Simulation summary

crystal	symmetry	case	functional	remark	result
zirconium nitride (Zr4N3)	I4/mmm	-	r2SCAN+D3(BJ)	-	volume 13.7 Å³ per atom
magnesium telluride (MgTe)	R3m	Bi_{Te} center (site 1 of 3), 1 out of 21	GGA-PBEsol	-	substitution energy 2.70 eV
Nb4VIr5	P4/mmm	(110) surface, 4.0 Å film	HSE	-	work function 4.43 eV
cadmium mercury zinc sulfide (Cd3Hg2Zn2S7)	R3m	P_{S} center (next to 3 Cd and 1 Hg), dopant: P, 14.3%	HSE	doubtful: a missing or small moment may come from starting with too little spin, or none	calculated gap between filled and empty levels 0.000 eV; net spin moment of the cell 0.000 μB; largest spin moment on one atom 0.000 μB
Ba2CaScTi2O9	P-3m1	-	LDA	-	density of states within about 0.4 eV of the Fermi level 0.491 states/eV per atom
AgLiCdSiSe4	I-4	-	r²SCAN	-	hole mass (harmonic mean over directions) 0.945 m_e; median energy of the optical transitions 5.596 eV
strontium calcium titanium nitride (SrCaTi2N4)	P4mm	V_{Ti}^{0} center (site 1 of 2), supercell of 32 atoms	PBEsol0	doubtful: the moment doesn't fit the electron count, so bands are partly filled on this k-mesh	calculated gap between filled and empty levels 0.000 eV; net spin moment of the cell 3 μB; largest spin moment on one atom 0.666 μB
MgSiO3 ilmenite	-	Ir_{Si} center, 1 out of 14	BLYP	-	net spin moment of the cell 1 μB; largest spin moment on one atom 0.603 μB
strontium lanthanum aluminum oxide (SrLa2AlO)	P2/m	B_{O} center, 1 out of 6	optB88-vdW	-	density of states within about 0.4 eV of the Fermi level 0.670 states/eV per atom
BaCa2Ag3O6	C2/m	-	HSE	-	density of states within about 0.4 eV of the Fermi level 0.123 states/eV per atom
Ti2NbAl5 intermetallic	I4/mmm	In_{Al} center (next to 8 Al and 4 Nb), 1 out of 25	r²SCAN	-	density of states within about 0.4 eV of the Fermi level 0.549 states/eV per atom
In2Al2N3P	Pm	neutral Al-on-In antisite (next to 2 N and 2 P), under -2.4% of biaxial strain in the (001) plane (on the ordered crystal's own axes), 32-atom cell, from the pure elements	MACE-MPA-0 (machine-learned potential)	-	formation energy -3.01 eV
ordered Ge0.25Si0.75	Pmmn	(001) slab, slab thickness 21.9 Å, H-passivated	HSE	-	distance between the film's outermost nuclei other than H 20.52 Å; shortest distance between two atoms other than H 2.344 Å
La2Sc intermetallic	Immm	-	GGA-PBEsol	-	volume 30.1 Å³ per atom
Pd2Cu3Ga8	Cmmm	(010) surface, 6.1 Å film	HSE	-	calculated band gap 0.00 eV
tantalum aluminum carbide (Ta4AlC3)	P63/mmc	Ru_{Ta} center (6-fold site), dopant: Ru, 3.12%	r²SCAN	-	density of states within about 0.4 eV of the Fermi level 0.304 states/eV per atom
BaPbFeNbO6	F-43m	-	GGA-PBEsol	-	formation energy -2.15 eV per atom
AgNiSO4F	P-1	V_{F}^{0} center, supercell of 32 atoms	HSE	-	calculated widest gap near the Fermi level 1.953 eV; calculated gap between filled and empty levels 1.171 eV; net spin moment of the cell 1 μB; largest spin moment on one atom 1.780 μB
gold gallium tin antimonide (Au4GaSnSb2)	I4/mmm	-	GGA-PBEsol	doubtful	density of states within about 0.2 eV of the Fermi level 0.483 states/eV per atom
KAsH	P1	-	GGA-PBEsol	-	calculated band gap 1.27 eV
BaRhPt2Ga4 intermetallic	R-3m	V_{Rh}^{0} center, supercell of 32 atoms	GGA-PBEsol	-	density of states within about 0.4 eV of the Fermi level 0.416 states/eV per atom
La2BiSbO8	C2	-	GGA-PBEsol	-	formation energy -2.26 eV per atom
tungsten nickel phosphide (WNiP)	P31m	-	GGA-PBEsol	-	density of states within about 0.4 eV of the Fermi level 0.585 states/eV per atom
zirconium aluminum nitride (Zr3AlN2)	P63/mmc	O_{N} center, 1 out of 12	SevenNet-0 (machine-learned potential)	-	substitution energy -1.03 eV